Simulation summary

At the GGA-PBEsol level, the (001) surface of LaRhGe (C2/m) (20.7 Å film) shows a calculated E_g of 0.00 eV. According to HSE, a NiGeO3(11-20) slab (R-3) (9.9 Å thick film) has a calculated E_g of 3.62 eV. According to GGA-PBEsol, MoNb5 (Cmmm) has a calculated E_g of 0.00 eV. At the r²SCAN level, a MoSi2-type AlAu2(100) slab (8.3 Å thick film) shows a calculated E_g of 0.00 eV. Experiment gives bulk AlAu2 (phase not stated) a band gap of 0 eV (metallic, no gap). At the rMS-RPBEl level, a (110) thin film of Ni2LiSi (around 10 angstroms thick, outermost lithium swapped out for magnesium) shows a calculated E_g of 0.00 eV. According to HSE, Ru5ZrSc4 (P4/mmm) has a calculated E_g of 0.00 eV. At the GGA-PBEsol level, Cu2MgI4 (I-42m) shows a calculated E_g of 1.92 eV. According to HSE, a Ga2InSb3(110) slab (C2221) (12.0 Å thick film) has a calculated E_g of 0.00 eV. At the DFT-LDA level, a Cu2Pt2Co(10-11) slab (R-3m) (9.2 Å thick film) shows a calculated E_g of 0.00 eV. At the r²SCAN level, La3BaTe4 (Cmmm) shows a calculated E_g of 0.00 eV. According to HSE06+D3, ordered Hf0.5Zr0.25Ti0.25PtS4 (C2/m) has a calculated E_g of 1.39 eV. According to SOGGA, IrHfY2Si2 (P-4m2) has a calculated E_g of 0.00 eV. At the HSE level, a NbLi3O4(010) slab (Pmn21) (11.2 Å thick film) shows a calculated E_g of 6.54 eV. At the HSE level, an OsTaSb(110) slab (F-43m) (10.9 Å thick film) shows a calculated E_g of 0.23 eV. At the HSEsol level, an In3Ti4Hf2(100) slab (C2/m) (13.8 Å thick film) shows a calculated E_g of 0.00 eV. According to r²SCAN, a VTi2Si6(001) slab (C222) (19.4 Å thick film) has a calculated E_g of 0.00 eV.